First-principles data

* tongbaite (Cr$_3$C$_2$), temperature: 600 K: DFT-r2SCAN cubic forces at classical thermal displacements percent of harmonic 20, four phonon percent of heat carrying phonons scattering 5, tunnelling percent of conductivity 8
* Cr$_{12}$Ga$_2$Zn$_3$S$_{24}$ (space group No. 119), temperature: 600 K: DFT-r2SCAN cubic forces at classical thermal displacements percent of harmonic 22, four phonon percent of heat carrying phonons scattering 7, tunnelling percent of conductivity 6
* ZnMnS2 (space group P3m1), at 300 K: DFT-r2SCAN cubic forces at classical thermal displacements percent of harmonic 22, four phonon percent of heat carrying phonons scattering 24, tunnelling percent of conductivity 0.00
* InIrZrMg (space group No. 216), temperature: 600 K: DFT-r2SCAN cubic forces at classical thermal displacements percent of harmonic 18, four phonon percent of heat carrying phonons scattering 10, tunnelling percent of conductivity 7
* Ca3BCNCl2 (space group Pnma), at 300 K: DFT-r2SCAN cubic forces at classical thermal displacements percent of harmonic 17, four phonon percent of heat carrying phonons scattering 11, tunnelling percent of conductivity 11
* SnCdAsP (space group No. 24), temperature: 300 K: r2SCAN+rVV10 cubic forces at classical thermal displacements percent of harmonic 19, four phonon percent of heat carrying phonons scattering 20, tunnelling percent of conductivity 1
* CrBaP$_2$O$_7$ (space group No. 2), temperature: 300 K: r2SCAN+U cubic forces at classical thermal displacements percent of harmonic 13, four phonon percent of heat carrying phonons scattering 17, tunnelling percent of conductivity 13
* BiBaNa (space group No. 189), temperature: 300 K: r2SCAN+rVV10 cubic forces at classical thermal displacements percent of harmonic 21, four phonon percent of heat carrying phonons scattering 12, tunnelling percent of conductivity 3
* Rh$_2$S$_3$ (space group No. 167), temperature: 600 K: DFT-r2SCAN cubic forces at classical thermal displacements percent of harmonic 17, four phonon percent of heat carrying phonons scattering 5, tunnelling percent of conductivity 1
* full-Heusler AlTaFe$_2$, temperature: 600 K: DFT-r2SCAN cubic forces at classical thermal displacements percent of harmonic 12, four phonon percent of heat carrying phonons scattering 3, tunnelling percent of conductivity 1
* Ti$_2$BaO$_5$ (space group No. 62), temperature: 300 K: DFT-r2SCAN cubic forces at classical thermal displacements percent of harmonic 14, four phonon percent of heat carrying phonons scattering 5, tunnelling percent of conductivity 14
* BaB$_2$C$_2$ (space group No. 140), temperature: 300 K: DFT-r2SCAN cubic forces at classical thermal displacements percent of harmonic 13, four phonon percent of heat carrying phonons scattering 11, tunnelling percent of conductivity 1
* PdZn$_2$F$_6$ (space group No. 162), temperature: 300 K: DFT-r2SCAN cubic forces at classical thermal displacements percent of harmonic 21, four phonon percent of heat carrying phonons scattering 8, tunnelling percent of conductivity 5
* Mo, temperature: 300 K: DFT-r2SCAN cubic forces at classical thermal displacements percent of harmonic 9, four phonon percent of heat carrying phonons scattering 6, tunnelling percent of conductivity 0.00
* La$_2$B$_8$O$_{15}$ (space group No. 13), temperature: 600 K: DFT-r2SCAN cubic forces at classical thermal displacements percent of harmonic 15, four phonon percent of heat carrying phonons scattering 9, tunnelling percent of conductivity 35
* Al$_2$Ca$_4$Si$_2$O$_{11}$ (space group No. 5), temperature: 300 K: DFT-r2SCAN cubic forces at classical thermal displacements percent of harmonic 13, four phonon percent of heat carrying phonons scattering 13, tunnelling percent of conductivity 26
* 1T-MnLi$_2$O$_2$, temperature: 300 K: r2SCAN+U cubic forces at classical thermal displacements percent of harmonic 18, four phonon percent of heat carrying phonons scattering 10, tunnelling percent of conductivity 6
* CoCu$_2$BaSe$_4$ (space group No. 40), temperature: 300 K: DFT-r2SCAN cubic forces at classical thermal displacements percent of harmonic 26, four phonon percent of heat carrying phonons scattering 8, tunnelling percent of conductivity 11
* CuZn2AlSe4 (space group I-42m), at 600 K: DFT-r2SCAN cubic forces at classical thermal displacements percent of harmonic 29, four phonon percent of heat carrying phonons scattering 24, tunnelling percent of conductivity 5
* Sr5Cr2N6 (space group C2/c), at 600 K: DFT-r2SCAN cubic forces at classical thermal displacements percent of harmonic 21, four phonon percent of heat carrying phonons scattering 23, tunnelling percent of conductivity 48
* orthorhombic TiDy$_2$O$_5$, temperature: 300 K: DFT-r2SCAN cubic forces at classical thermal displacements percent of harmonic 14, four phonon percent of heat carrying phonons scattering 3, tunnelling percent of conductivity 7
* Ni, temperature: 300 K: DFT-r2SCAN cubic forces at classical thermal displacements percent of harmonic 15, four phonon percent of heat carrying phonons scattering 17, tunnelling percent of conductivity 0.00
* CrNdOSe$_2$ (space group No. 12), temperature: 600 K: DFT-r2SCAN cubic forces at classical thermal displacements percent of harmonic 22, four phonon percent of heat carrying phonons scattering 12, tunnelling percent of conductivity 6
* NiScF5 (space group C2/c), at 300 K: r2SCAN+U cubic forces at classical thermal displacements percent of harmonic 19, four phonon percent of heat carrying phonons scattering 17, tunnelling percent of conductivity 22
* Al$_4$SrS$_7$ (space group No. 31), temperature: 300 K: DFT-r2SCAN cubic forces at classical thermal displacements percent of harmonic 17, four phonon percent of heat carrying phonons scattering 15, tunnelling percent of conductivity 25
* ZrSe$_2$S (space group No. 11), temperature: 600 K: r2SCAN+rVV10 cubic forces at classical thermal displacements percent of harmonic 25, four phonon percent of heat carrying phonons scattering 32, tunnelling percent of conductivity 14
* AgBa$_2$P (space group No. 166), temperature: 300 K: r2SCAN+rVV10 cubic forces at classical thermal displacements percent of harmonic 24, four phonon percent of heat carrying phonons scattering 11, tunnelling percent of conductivity 8
* ZrLa$_2$O$_5$ (space group No. 62), temperature: 300 K: DFT-r2SCAN cubic forces at classical thermal displacements percent of harmonic 15, four phonon percent of heat carrying phonons scattering 15, tunnelling percent of conductivity 29
* ZrF$_4$ (space group No. 14), temperature: 600 K: DFT-r2SCAN cubic forces at classical thermal displacements percent of harmonic 21, four phonon percent of heat carrying phonons scattering 11, tunnelling percent of conductivity 32
* ScAlO3 (space group R-3), at 600 K: DFT-r2SCAN cubic forces at classical thermal displacements percent of harmonic 17, four phonon percent of heat carrying phonons scattering 7, tunnelling percent of conductivity 14
* Sn$_2$CdBeAs$_4$ (space group No. 82), temperature: 300 K: r2SCAN+rVV10 cubic forces at classical thermal displacements percent of harmonic 17, four phonon percent of heat carrying phonons scattering 14, tunnelling percent of conductivity 0.00
* ordered InSb$_{0.5}$As$_{0.5}$ (space group No. 115), temperature: 600 K: r2SCAN+rVV10 cubic forces at classical thermal displacements percent of harmonic 27, four phonon percent of heat carrying phonons scattering 31, tunnelling percent of conductivity 1